[HSE06-D3(BJ)//r2SCAN+rVV10] hydroxylated monoclinic HfO2 (001) slab, 7.6 bridging OH per nm², etch step *Hf + *OH + HF(g) + NH3(g) → *Hf-F + H2O(g) + NH3(g) (HF turning OH into H2O, with NH3 as the proton's relay), 1.06 nm² cell (remark: not checked against measurements; the product is barely a minimum): reaction energy (from the separated reactants to the adsorbed products, before desorption) = -1.54 eV
[RPBE//r2SCAN+rVV10] α-cristobalite SiO2(101) with 4.9 Q3 silanols (single Si-OH) per nm², reaction O-VO(OiPr)2* + O → O-VO(OiPr)(OCMe2)* + OH (hydrogen abstraction by a radical; following O-H* + VO(OiPr)3 → O-VO(OiPr)2* + iPrOH; the grafted V is bonded to one O of the surface), 1.63 nm² cell (remark: not checked against measurements): reaction energy (from the separated reactants to the separated products) = -1.00 eV
[rev-vdW-DF2] the reaction SiHCH3* → CH3* + SiH* on Sc/Si-terminated ScSi(010) (axes c < a < b) (remark: not checked against measurements): reaction energy (each species adsorbed separately) = -0.33 eV
[RPBE//rev-vdW-DF2] Si3H8* → SiH3SiHSiH3* + H* on the Ni-terminated (100) surface of δ-Ni2Si (b < a < c setting) with 2.9 PF3/nm² preadsorbed, 1.05 nm² cell (remark: not checked against measurements; the layer rearranges into a higher form than its reference, and a lower one may exist; an adsorbate has partly split; it may split as it lands): reaction energy (each species adsorbed separately) = -0.30 eV
[r2SCAN+rVV10] amorphous SiCN:H dielectric whose H atomic fraction is 21% (represented by Si46N32C26H28), reaction Si-H + HBr → Si-Br + H2 of one molecule with one Si-H bond, at one 1.5 Å bond picked as typical, with the attacked Si bonded to H at 1.50, C at 1.82, C at 1.84 and C at 1.88 Å, and the leaving H to 1 Si (remark: this method missed its lab check on reaction energies; the glass is a bond-switching model; this glass's gap and easiest reactions may be those of defects): reaction energy (from the free gas and the empty glass, with the by-product removed to the gas, negative if favourable) = -0.47 eV
[RPBE//rev-vdW-DF2] the reaction ZrCp2Cl2* → ZrCp2Cl* + Cl* on Si-terminated ZrSi2(021) (axes c < a < b) (remark: this method puts whole depositions too far uphill): reaction energy (each species adsorbed separately) = -0.51 eV
[RPBE//r2SCAN+rVV10] Si0.5Ge0.5(100)-(2×1), with one H on each dimer atom, etch step H(g) → H (on its neighbour Ge), with the surface's Ge-Ge parted (the first reaction of H• near the Si-Ge back bond of (*Ge)(*Si)SiH2; once the site has reacted with 1 H2), near the site: one Ge atom starts bonded to Si at 2.39, Ge at 2.43, Ge at 2.44, Ge at 2.45 Å, 1.22 nm² cell (remark: not checked against measurements; one random arrangement of the alloy): reaction energy (from the separated reactants to the product) = -0.82 eV
[r2SCAN+rVV10//rev-vdW-DF2] SiCl2I* → SiClI* + Cl* on the Ni/Si-terminated NiSi(010) surface (lattice parameters b < a < c) (remark: not checked against measurements): reaction energy (each species adsorbed separately) = -0.95 eV
[ωB97M-V//r2SCAN+rVV10] (100) LiF surface, ligand transfer F* + Al(NMe2)3 → NMe2* + AlF(NMe2)2, which hands NMe2 to a top Li atom (originally bonded to 5 F), 1.18 nm² cell (remark: not checked against measurements; a surface atom is also pulled from its site): reaction energy (from the separated reactants to the adsorbed products, before desorption) = 0.76 eV
[optB88-vdW//rev-vdW-DF2] surface reaction CoH(PF3)4(ads) + H(ads) → Co(PF3)4(ads) + H2(ads) on Co/Si-terminated CoSi2(110) (remark: this method puts whole depositions too far uphill): reaction energy (each species adsorbed separately) = 0.40 eV
[rev-vdW-DF2] the reaction AlH(CH3)2* → AlH(CH3)* + CH3* on Al/Sc-terminated Al3Sc(111) precovered with 3.0 (Cp) per nm², 2.03 nm² cell (remark: this method puts whole depositions too far uphill; the surface itself rearranges; may include a further rebuilding of the surface): reaction energy (each species adsorbed separately) = -0.25 eV
[r2SCAN+rVV10//rev-vdW-DF2] the reaction CH3O* → HCHO* + H* on Si/Ti-terminated Ti5Si3(0001) (remark: not checked against measurements; run without spin, with rev-vdW-DF2's change with spin added; the program warned about an electronic state): reaction energy (each species adsorbed separately) = -0.77 eV
[PBE0-D3(BJ) on r2SCAN+rVV10 geometries] non-crystalline In2O3, reaction In-O + NH3 → In-NH2 + H-O of one molecule with one In-O bond, at one 2.21 Å bond picked for a low transition state, with the attacked In bonded to 5 O, and the leaving O to 4 In at angles of 86°, 94° and 146° to the bond (remark: the same calculation in r2SCAN+rVV10 missed its lab check on reaction energies; a learned potential made the glass; other bonds change too; the search is unsure in glasses with a metal; counted from a lower form of the glass): reaction energy (from the free gas and the empty glass, negative if favourable) = 0.35 eV
[rev-vdW-DF2 on r2SCAN+rVV10 geometries] amorphous ZnSnO3, reaction Zn-O + H2 → Zn-H + H-O of one molecule with one Zn-O bond, at one 1.99 Å bond picked as typical, with the attacked Zn bonded to 4 O, and the leaving O to 4 Zn at angles of 90°, 109° and 113° to the bond (remark: the same calculation in r2SCAN+rVV10 missed its lab check on reaction energies; a learned potential made the glass; other bonds change too; the search is unsure in glasses with a metal; reducing the cations instead may be far more favourable): reaction energy (from the free gas and the empty glass, negative if favourable) = 0.89 eV
[rev-vdW-DF2] CH3OH* → CH2OH* + H* on Mo(321) precovered with 7.2 Cl/nm², 1.11 nm² cell (remark: not checked against measurements): reaction energy (each species adsorbed separately) = 0.06 eV
[HSE06-D3(BJ)//r2SCAN+rVV10] F-terminated wurtzite ZnO(10-10) with 11.9 F/nm², ligand transfer F* + SiHCl3 → Cl* + SiHFCl2, which hands Cl to a top Zn atom (originally bonded to 4 F and 1 O), 1.34 nm² cell (remark: not checked against measurements; the ligand ends on another atom; the surface is metastable, as it has a lower form): reaction energy (from the separated reactants to the separated products) = -1.11 eV
[RPBE//rev-vdW-DF2] reaction HCOOH* → HCO* + OH* on Rh(111) precovered with 2.5 Me-amd per nm², 1.57 nm² cell, Me-amd: N,N'-dimethylacetamidinate (remark: not checked against measurements): reaction energy (each species adsorbed separately) = 0.51 eV
[rev-vdW-DF2] reaction hfac* → CF3C(O)CC(CF3)O* + H* on Al/Cu-terminated θ-CuAl2(101), hfac: hexafluoroacetylacetonate (remark: not checked against measurements; the surface itself rearranges): reaction energy (each species adsorbed separately) = 0.40 eV
[rev-vdW-DF2] reaction Ru(C2H5)Cp(CO)2* → Ru(C2H4)Cp(CO)2* + H* on Ru(10-11) (remark: this method puts whole depositions too far uphill; a ligand is bound by another atom than usual; an adsorbate's ring lies on the surface, and has nearly left its metal): reaction energy (each species adsorbed separately) = -1.69 eV
[HSE06-D3(BJ)//r2SCAN+rVV10 with a CCSD(T) cluster correction] (2×1)-reconstructed Si(100) surface with one NH2/H pair on every dimer and all NH2 on the same side of the row, etch step (*Si)2(*SiH)Si(NH2) + HCl(g) → (*Si)2(*SiH)SiCl + NH3(g) (HCl replacing NH2), 1.18 nm² cell (remark: not checked against measurements): reaction energy (from the separated reactants to the separated products) = -0.68 eV, reaction energy (from the separated reactants to the adsorbed products, before desorption) = -0.93 eV, desorption energy of the gaseous product = 0.25 eV
[HSE06-D3(BJ)//r2SCAN+rVV10] CuCl(110), ligand transfer Cl* + Hdmae → dmae* + HCl (dmae = 2-dimethylaminoethoxide), which hands dmae to a top Cu atom (originally bonded to 3 Cl), 1.60 nm² cell (remark: not checked against measurements; the whole slab distorted, so it may not be the real surface): reaction energy (from the separated reactants to the adsorbed products, before desorption) = 1.08 eV, reaction energy (from the separated reactants to the separated products, in the surface's lowest form found) = 0.52 eV
[rev-vdW-DF2] reaction RuCp2* → Ru(cyclo[CCHCHCHCH])(Cp)* + H* on Al/Ru-terminated RuAl(110) (remark: this method puts whole depositions too far uphill; an adsorbate's ring lies on the surface, and has nearly left its metal): reaction energy (each species adsorbed separately) = -2.00 eV
[r2SCAN+rVV10//rev-vdW-DF2] elementary step Si3H8* → SiH3SiH2SiH2* + H* on TaSi2(10-12) (Si termination) with N(CH3)2 pre-adsorbed at 3.9 per nm², 1.53 nm² cell (remark: not checked against measurements; an adsorbed state may be short-lived; it may split as it lands; the surface itself rearranges; the layer rearranges into a higher form than its reference, and a lower one may exist): reaction energy (each species adsorbed separately) = -0.59 eV
[rev-vdW-DF2] elementary step HfH(NH2)Cl2* → Hf(NH2)Cl2* + H* at the Hf/N-terminated (100) surface of HfN (remark: this method puts whole depositions too far uphill): reaction energy (each species adsorbed separately) = 1.16 eV
[RPBE//rev-vdW-DF2] the reaction W(CH3)6* + O* → W(CH2)(CH3)5* + OH* on W(110) (remark: this method puts whole depositions too far uphill): reaction energy (each species adsorbed separately) = -0.63 eV
[r2SCAN+rVV10//rev-vdW-DF2] Ir(cycloocta-1,5-diene)(C5H5)_ads → Ir(cyclo[CH2CH2CHCHCH2CHCHCH])(C5H5)_ads + H_ads on the (100) facet of iridium, cod: 1,5-cyclooctadiene (remark: this method puts whole depositions too far uphill; an adsorbate's ring lies on the surface, and has nearly left its metal): reaction energy (each species adsorbed separately) = -3.82 eV
[rev-vdW-DF2//r2SCAN+rVV10] adsorbate-free GaAs(110), etch step *AsH2 + *AsH → *As + AsH3(g) (AsH3 forming from AsH2 and a neighbouring AsH; once the site has reacted with 3 HCl), 1.35 nm² cell (remark: not checked against measurements; other bonds change too; the initial surface may have a lower form): reaction energy (to the separated products, at the best site found) = 0.46 eV
[r2SCAN+rVV10//rev-vdW-DF2] elementary step Ni(CH3N(CH2)CH2CH2N(CH3)CH3)_ad → Ni_ad + CH3N(CH2)CH2CH2N(CH3)CH3_ad on aluminum-terminated NiAl(100) (remark: this method puts whole depositions too far uphill): reaction energy (each species adsorbed separately) = 0.51 eV
[RPBE//r2SCAN+rVV10] hydroxylated rutile SnO2(110) (4.7 terminal OH nm⁻², 4.7 bridging OH nm⁻²), reaction O-H* + Sn(NEtMe)4 → O-Sn(NEtMe)3* + HNEtMe (first ligand exchange), 1.29 nm² cell (remark: not checked against measurements; sensitive to the slab's thickness): reaction energy (from the separated reactants to the separated products, at the best site found) = 0.17 eV
[ωB97M-V//r2SCAN+rVV10] H-covered, 2×2-reconstructed InP(001) surface, reaction SiH4(g) + H* → SiH3* + H2(g) (exchange with a surface group; the molecule's H atom bonds to the surface group's H atom, and the rest of the molecule stays on the surface) at a surface P atom, one H on each dimer, 1.39 nm² cell (remark: not checked against measurements): reaction energy (from the separated reactants to the separated products) = -0.04 eV, reaction energy (from the separated reactants to the separated products, at the best site found) = -0.27 eV, reaction energy (from the separated reactants to the adsorbed products, before desorption) = -0.08 eV
[r2SCAN+rVV10] a-SiOCN (11 at.% H, Si40O40N18C10H14 supercell), reaction Si-C + CH3OH → Si-OCH3 + H-C of one molecule with one Si-C bond, lowest found in a search over such bonds (remark: this method missed its lab check on reaction energies; the glass is a bond-switching model): reaction energy (from the free gas and the empty glass, negative if favourable) = -3.23 eV
[optB88-vdW//rev-vdW-DF2] the reaction cyclo[CH(O)CHCHCHCH]* → CHCHCHCHCHO* on Pt(111) (remark: not checked against measurements): reaction energy (each species adsorbed separately) = -0.18 eV